Calculated properties

We ran rev-vdW-DF2 on the reaction Ir(MeCp)(cod)* → Ir(MeCp)* + cod* on Ir(111) precovered with 3.7 NH per nm² (1.61 nm² cell, cod: 1,5-cyclooctadiene) (remark: this method missed its lab check on clean surfaces' barriers; the layer has a lower arrangement that the search missed; the layer rearranges into a higher form than its reference, and a lower one may exist; the search may have missed a lower arrangement of the layer; the path may rise further; only an estimate, as no saddle converged) and found that its forward activation barrier from the adsorbed reactant is 2.59 eV and its E_a,app (from the gas-phase reactant) is 1.53 eV. We ran r²SCAN+rVV10//rev-vdW-DF2 on CF3C(O)O* → CF2C(O)O* + F* on Rh(100) (remark: the same calculation in rev-vdW-DF2 missed its lab check) and found that its forward activation barrier from the adsorbed reactant is 1.18 eV. We ran rev-vdW-DF2 on COOH* dissociation to CO2* + H* on CO/Ru(10-15) with 8.9 CO species/nm² (A = 1.35 nm²) (remark: this method missed its lab check on clean surfaces' barriers; the layer rearranges into a higher form than its reference, and a lower one may exist; the search may have missed a lower arrangement of the layer) and found that its forward activation barrier from the adsorbed reactant is 0.90 eV, its E_TS − E(separately adsorbed products) is 1.07 eV and its ΔE_TS relative to the clean surface (gas-phase reference for both) is 0.74 eV. We ran optB88-vdW//rev-vdW-DF2 on the reaction H2* → 2 H* on Mo(110) precovered with 12.5 NH per nm² (1.12 nm² cell) (remark: the same calculation in rev-vdW-DF2 missed its lab check on clean surfaces' barriers) and found that its forward activation barrier from the adsorbed reactant is 0.15 eV, its E_TS − E(separately adsorbed products) is 0.73 eV and its E_a,app (from the gas-phase reactant) is 0.02 eV. When adsorbed Al(CH3)2Cl splitting into adsorbed Al(CH3)Cl and CH3 on Al/Ni-terminated NiAl(110) predosed with 1.2 iPr-dad per nm² (1.64 nm² cell, iPr-dad: 1,4-diisopropyl-1,4-diazabutadiene) is calculated with r²SCAN+rVV10//rev-vdW-DF2 (remark: the same calculation in rev-vdW-DF2 missed its lab check on clean surfaces' barriers), the forward activation barrier from the adsorbed reactant is 0.37 eV and the E_a,app (from the gas-phase reactant) is -1.15 eV.